## Li3Rh2 (Pnma)
r2SCAN+rVV10 results
E_form: 0.00 eV per atom